DFT-r2SCAN run on an O vacancy near the interface of amorphous La2O3 on amorphous HfO2, 2.3 Å into the amorphous La2O3 from interface 1, at a site bonded to 4 La (remark: one site in one model; a metastable level in HSE06; the glass itself may hold the carrier; includes a wider rearrangement of the stack; a lower structure may be missing; the same calculation in HSE06 missed its lab check) finished: transition level above valence band of amorphous La2O3 (+2/+1) = 3.10 eV
TASK run on an O vacancy with added H near the interface of amorphous La2O3 on amorphous SiO2, 3.1 Å into the amorphous La2O3 from interface 1 (remark: one site in one model; the glass itself may hold the carrier; the same calculation in HSE06 missed its lab check) finished: transition level above valence band of amorphous La2O3 (0/-1) = 4.09 eV